First-principles data

Compound, Method, Remark, r(Si···F) of the scissile bond in the transition structure [angstrom], "Transition-state imaginary-mode wavenumber with immobile slab atoms, sign dropped [cm^-1]", Transition-state net Bader charge of the adsorbate [e], "ZPE correction to Ea,fwd [eV]"
surface reaction SiF₃CH₃(ads) → SiF₂CH₃(ads) + F(ads) on C49-TiSi₂(021) with Si termination (lattice parameters a < c < b), rev-vdW-DF2, DFT didn't follow the whole path, 1.76, 83, -0.35, -0.03
the reaction SiF3I* → SiF2I* + F* on Si-terminated hexagonal MoSi2(10-11), rev-vdW-DF2, "a lower path, on which other bonds change too, may exist; further bonds break past the saddle", 1.73, 146, -0.36, -0.04